At the r2SCAN level, the (001) surface of Pt₃Si (C2/m) (terminated by 2 Pt over Pt and, on the other side, terminated by Pt over Si) shows a mean surface energy γ of 1.90 J m⁻² and a mean tensile surface stress τ (in-plane average) of 2.5 N/m. At the r2SCAN level, the (111) surface of Fe₂AlSi (Pm3̄m) (terminated by Fe over AlSi₃ and, on the other side, terminated by 3 Fe over Al₃Si) shows a mean surface energy γ of 1.89 J m⁻² and a mean tensile surface stress τ (in-plane average) of 0.6 N/m. At the r2SCAN level, the (101) surface of Ta₆MoPt (I4/mmm) (terminated by Pt over Ta and, on the other side, terminated by Ta over Ta, Ta and Mo) shows a mean surface energy γ of 3.04 J m⁻² and a mean tensile surface stress τ (in-plane average) of 3.3 N/m. At the r2SCAN level, the (101̄1) surface of HfMn₂ (P6₃/mmc) (terminated by half a plane of Hf over 2 Mn and, on the other side, terminated by half a plane of Hf over HfMn) shows a mean surface energy γ of 2.27 J m⁻² and a mean tensile surface stress τ (in-plane average) of 0.4 N/m. At the r2SCAN level, the (010) surface of Sr₃Al₄O₉ (P1̄) (terminated by Sr over O and, on the other side, terminated by O over Al) shows a mean surface energy γ of 1.22 J m⁻², a position of filled surface states above the valence band edge of 0.51 eV, a bulk CBM minus lowest unoccupied surface-state energy of 0.35 eV and a mean tensile surface stress τ (in-plane average) of -0.5 N/m. At the r2SCAN+U level, the (0001) surface of CaMoF₆ (R3̄) (terminated by 3 F over Mo and, on the other side, terminated by Ca over 3 F) shows a mean surface energy γ of 0.55 J m⁻², a position of filled surface states above the valence band edge of 0.44 eV and a mean tensile surface stress τ (in-plane average) of -0.9 N/m. According to r2SCAN, the (001) surface of MgZnZrO₄ (Imma) (terminated by Zn over 2 O and, on the other side, terminated by Zr₂O₄ over Zn) has a mean surface energy γ of 1.36 J m⁻², a position of filled surface states above the valence band edge of 1.28 eV and a mean tensile surface stress τ (in-plane average) of 0.1 N/m. At the r2SCAN level, the (110) surface of NiPt₄ (I4/m) (terminated by Ni over Pt and, on the other side, terminated by Pt over Pt and Pt) shows a mean surface energy γ of 2.10 J m⁻² and a mean tensile surface stress τ (in-plane average) of 2.5 N/m. At the r2SCAN level, the (100) surface of YRhGe (Pnma) (ending in 2 Y over Rh and, on the other side, ending in Rh over Ge) shows a mean surface energy γ of 1.63 J m⁻² and a mean tensile surface stress τ (in-plane average) of 1.9 N/m. In experiments on SiC (hexagonal, P63mc), the mean surface energy is 3 J/m². According to r2SCAN, the (101̄1) surface of SiC (P6₃mc) (terminated by Si over C, SiC (out of Si₃C₃) and Si and, on the other side, terminated by Si₂C₂ (out of Si₃C₃) over Si₂C₂) has a mean surface energy γ of 3.59 J m⁻² and a mean tensile surface stress τ (in-plane average) of -0.5 N/m. At the r2SCAN level, the (110) surface of AgGe2As3 (Cc) (ending in As over Ag and As and, on the other side, ending in Ag over As and Ge) shows a mean surface energy γ of 0.60 J m⁻² and a mean tensile surface stress τ (in-plane average) of 1.7 N/m. At the r2SCAN level, the (110) surface of TaW (Cmmm) (ending in W over Ta and, on the other side, ending in Ta over W) shows a mean surface energy γ of 3.41 J m⁻² and a mean tensile surface stress τ (in-plane average) of 3.0 N/m.